First-principles data

With r2SCAN+rVV10, we obtain for a 2D slab of 14H-PbI$_2$ (1L) a mean distance to the nearest neighbour of 3.238 Å, a height between the outermost atoms of 3.770 Å and a lattice constant a of 4.559 Å.
Calculations on a (110) film of Sr3Pd2Ge4 (about 8 Å thick (on the ordered crystal's own axes), with Cu for the outermost Pd) with PBEsol yield a mean distance to the nearest neighbour of 2.620 Å, a height between the outermost atoms of 6.334 Å and a distance from a replaced site to the nearest atom of the rest of the film of 2.351 Å.
With r²SCAN, we obtain for rhombohedral GaZr$_2$N (11$\bar{2}$0) (space group R3m, rhombohedral) (8.1 Å thin film) a mean distance to the nearest neighbour of 2.268 Å, a distance between the film's outermost nuclei of 6.459 Å and a shortest distance between two atoms of 2.110 Å.
With r²SCAN, we obtain for cubic RhNbTaTi (110) (space group F$\bar{4}$3m, cubic) (4.5 Å thin film) a mean distance to the nearest neighbour of 2.593 Å, a distance between the film's outermost nuclei of 2.382 Å and a shortest distance between two atoms of 2.558 Å.
With r²SCAN, we obtain for monoclinic Y$_5$CS$_5$ (010) (space group C2/m, monoclinic) (8.1 Å thin film) a mean distance to the nearest neighbour of 2.604 Å, a distance between the film's outermost nuclei of 6.567 Å and a shortest distance between two atoms of 2.465 Å.
With r²SCAN, we obtain for the (110) surface of Sr2Ir (space group Fm-3m) (12.6 Å film) a mean distance to the nearest neighbour of 3.050 Å, a distance between the film's outermost nuclei of 10.28 Å and a shortest distance between two atoms of 2.964 Å.
Calculations on a (001)-oriented slab of Sc$_3$GeS$_2$ (parent-cubic {110} orientation, thickness of about 11 Å, with replacement of the outermost scandium by aluminum) with PBEsol yield a mean distance to the nearest neighbour of 2.532 Å, a height between the outermost atoms of 9.427 Å and a distance from a replaced site to the nearest atom of the rest of the film of 2.431 Å.
With HSE06, we obtain for the (001) face of lisiguangite (BiPtCuS$_3$) (12.5 Å thin film) a mean distance to the nearest neighbour of 2.340 Å, a distance between the film's outermost nuclei of 10.70 Å and a shortest distance between two atoms of 2.224 Å.
With PBEsol, we obtain for the (10-10) surface of BaCu4As2 (space group R-3m) (3.6 Å film) a mean distance to the nearest neighbour of 2.457 Å, a distance between the film's outermost nuclei of 3.728 Å and a shortest distance between two atoms of 2.304 Å.
With r²SCAN, we obtain for the (10-10) surface of PbSnSSe (space group R-3m) (4.8 Å film) a mean distance to the nearest neighbour of 2.677 Å, a distance between the film's outermost nuclei of 3.978 Å and a shortest distance between two atoms of 2.555 Å.
With r²SCAN, we obtain for hexagonal Cu$_3$LaGe$_2$ (10$\bar{1}$0) (space group P6$_3$/mmc, hexagonal) (7.1 Å thin film) a mean distance to the nearest neighbour of 2.481 Å, a distance between the film's outermost nuclei of 5.904 Å and a shortest distance between two atoms of 2.290 Å.
With r²SCAN, we obtain for orthorhombic InCuTe$_2$ (100) (space group Pmn2$_1$, orthorhombic) (6.6 Å thin film) a mean distance to the nearest neighbour of 2.607 Å, a distance between the film's outermost nuclei of 4.806 Å and a shortest distance between two atoms of 2.514 Å.